Simulation summary

| Crystal | Case | Functional | Remark | Momentum-transfer cross section at 100 eV [Å²] | Momentum-transfer cross section at 300 eV [Å²] | Momentum-transfer cross section at 1000 eV [Å²] | Momentum-transfer cross section at 3000 eV [Å²] |
|---|---|---|---|---|---|---|---|
| isolated neutral Sn–I atom pair | classical trajectories on the repulsive branch of the lowest potential curve found, at the stated c.m. energy | scalar-relativistic Hartree-Fock | not checked against measurements | 5.92 | 3.77 | 2.14 | 1.14 |
| isolated neutral Cu–Rb atom pair | classical trajectories on the repulsive branch of the lowest potential curve found, at the stated c.m. energy | scalar-relativistic r²SCAN | not checked against measurements | 3.82 | 2.39 | 1.36 | 0.705 |
| an isolated pair of neutral Li and S atoms | lowest electronic state found, classical scattering by the repulsive part of the potential, by centre-of-mass energy | scalar-relativistic r²SCAN | not checked against measurements | 1.39 | 0.672 | 0.247 | 0.0761 |
| isolated neutral P–Cr atom pair | classical trajectories on the repulsive branch of the lowest potential curve found, at the stated c.m. energy | scalar-relativistic ωB97M-V | not checked against measurements | 3.04 | 1.83 | 0.865 | 0.388 |
| isolated neutral H–As atom pair | classical trajectories on the repulsive branch of the lowest potential curve found, at the stated c.m. energy | scalar-relativistic r²SCAN | not checked against measurements | 0.883 | 0.382 | 0.135 | 0.0427 |
| isolated neutral Cr–Sb atom pair | classical trajectories on the repulsive branch of the lowest potential curve found, at the stated c.m. energy | scalar-relativistic PBE0 | not checked against measurements | 4.61 | 2.82 | 1.46 | 0.766 |
| isolated neutral Ga–Ge atom pair | classical trajectories on the repulsive branch of the lowest potential curve found, at the stated c.m. energy | scalar-relativistic LDA | not checked against measurements | 3.63 | 2.33 | 1.29 | 0.660 |
| isolated neutral As–Rb atom pair | classical trajectories on the repulsive branch of the lowest potential curve found, at the stated c.m. energy | scalar-relativistic MP2 | not checked against measurements | 4.52 | 2.72 | 1.45 | 0.762 |
| isolated neutral K–Mn atom pair | classical trajectories on the repulsive branch of the lowest potential curve found, at the stated c.m. energy | scalar-relativistic ωB97M-V | not checked against measurements | 3.19 | 1.83 | 0.961 | 0.453 |
| isolated neutral Li–Ta atom pair | classical trajectories on the repulsive branch of the lowest potential curve found, at the stated c.m. energy | scalar-relativistic ωB97M-V | not checked against measurements | 2.10 | 1.13 | 0.512 | 0.216 |
| isolated neutral Cl–W atom pair | classical trajectories on the repulsive branch of the lowest potential curve found, at the stated c.m. energy | scalar-relativistic ωB97M-V | not checked against measurements | 4.14 | 2.57 | 1.37 | 0.705 |
| isolated neutral C–Ga atom pair | classical trajectories on the repulsive branch of the lowest potential curve found, at the stated c.m. energy | scalar-relativistic MP2 | not checked against measurements | 2.10 | 1.15 | 0.547 | 0.226 |
| isolated neutral Si–Cr atom pair | classical trajectories on the repulsive branch of the lowest potential curve found, at the stated c.m. energy | scalar-relativistic r²SCAN | not checked against measurements | 3.03 | 1.80 | 0.825 | 0.371 |
| isolated neutral Y–Ag atom pair | classical trajectories on the repulsive branch of the lowest potential curve found, at the stated c.m. energy | scalar-relativistic PBE0 | not checked against measurements | 4.79 | 3.08 | 1.78 | 0.941 |
| an isolated pair of neutral N and Pb atoms | lowest electronic state found, classical scattering by the repulsive part of the potential, by centre-of-mass energy | scalar-relativistic ωB97M-V | not checked against measurements | 3.19 | 1.90 | 0.960 | 0.454 |
| isolated neutral H–Pd atom pair | classical trajectories on the repulsive branch of the lowest potential curve found, at the stated c.m. energy | scalar-relativistic MP2 | not checked against measurements | 1.02 | 0.510 | 0.185 | 0.0588 |